crystal & space group & case & functional & result \\
\hline
As1 Ge1 In1 Sn1 & R3m & temperature: 300 & Boltzmann equation in r2SCAN+rVV10 & ⟨Γ/ω⟩ (phonon BTE, r2SCAN, 300 K) 0.71 %; wave-like tunneling fraction of the lattice thermal conductivity at 300 K from the Boltzmann transport equation with r2SCAN 0.28 % \\
F5 Hg2 Te1 & Cm & - & r2SCAN, for the best-conducting or the mean polarisation & interband onset energy (interband ε₂ = 1, best-conducting or average polarisation) 5.34 eV; first plasmon energy Ep (best-conducting or mean polarisation) 3.25 eV \\
ThGe4S6 & P-1 & (2-10) surface & r2SCAN+rVV10 & surface energy 0.25 J/m^2 \\
Bi2Hg4TaO4F4 & P-1 & - & r2SCAN+rVV10 & atomic volume 16.2 Å^3/atom \\
Ge1 Mg1 Na2 Te4 & I-4 & - & HSE & calculated energy gap 1.83 eV \\
Al1 Ge2 K3 Li2 S8 & P1 & - & r²SCAN & shear modulus G 6 GPa; Young's modulus 16 GPa \\
strontium tantalum oxide SrTa4O8 & Cm & - & r²SCAN & atomic volume 12.5 Å^3/atom \\
molybdenum selenide MoSe2 & P6_3/mmc & carriers: holes & PBEsol, with HSE06's band energies & acoustic-phonon contribution to the hole resistivity, to the nearest 5% 55 %; hole density-of-states effective mass (HSE06 bands) 0.80 m0 \\